Calculated properties

crystal; symmetry; functional; remark; result
AgPS; Pnma; r2SCAN; -; "Δa/a (%) per 1% ΔV/V 0.22; axial strain ε_b (%) at a volume strain of 1% 0.48; per cent change in c-axis length for a unit-cell volume change of 1 per cent 0.29"
Mg₂NiO₃; Immm; r2SCAN+U; -; "Δa/a (%) per 1% ΔV/V 0.33; axial strain ε_b (%) at a volume strain of 1% 0.34; per cent change in c-axis length for a unit-cell volume change of 1 per cent 0.34"
cadmium telluride; P6₄22; r2SCAN+rVV10; -; "Δa/a (%) per 1% ΔV/V 0.39; per cent change in c-axis length for a unit-cell volume change of 1 per cent 0.21"
LaNiSi₂; Cmcm; r2SCAN; -; "Δa/a (%) per 1% ΔV/V 0.41; axial strain ε_b (%) at a volume strain of 1% 0.29; per cent change in c-axis length for a unit-cell volume change of 1 per cent 0.30"
CeB₂C; R-3m; r2SCAN; -; "Δa/a (%) per 1% ΔV/V 0.28; per cent change in c-axis length for a unit-cell volume change of 1 per cent 0.44"
MnB; Cmcm; r2SCAN; -; "Δa/a (%) per 1% ΔV/V 0.37; axial strain ε_b (%) at a volume strain of 1% 0.36; per cent change in c-axis length for a unit-cell volume change of 1 per cent 0.27"
CoTe2; P-3m1; r2SCAN+rVV10; -; "Δa/a (%) per 1% ΔV/V 0.15; per cent change in c-axis length for a unit-cell volume change of 1 per cent 0.71"
layered LiCrO2; R-3m; r2SCAN+U; -; "Δa/a (%) per 1% ΔV/V 0.27; per cent change in c-axis length for a unit-cell volume change of 1 per cent 0.47"
Ba₂NiRuO₆; R-3m; r2SCAN+U; "In frozen waves, with the same functional and other k-points, the mode nearest to the one at 205 cm⁻¹ lies at 217, so that frequency is doubtful; In frozen waves, with the same functional and other k-points, the mode nearest to the one at 485 cm⁻¹ lies at 509, so that frequency is doubtful"; "Δa/a (%) per 1% ΔV/V 0.35; per cent change in c-axis length for a unit-cell volume change of 1 per cent 0.30"
FeAl2O4; I41/amd; r2SCAN+U; -; "Δa/a (%) per 1% ΔV/V 0.36; per cent change in c-axis length for a unit-cell volume change of 1 per cent 0.29"
NiGaF₆; R-3; r2SCAN+U; -; "Δa/a (%) per 1% ΔV/V 0.50; per cent change in c-axis length for a unit-cell volume change of 1 per cent 0.00"
α-NaFeO2-type SrHfN₂; -; r2SCAN; -; "Δa/a (%) per 1% ΔV/V 0.34; per cent change in c-axis length for a unit-cell volume change of 1 per cent 0.31"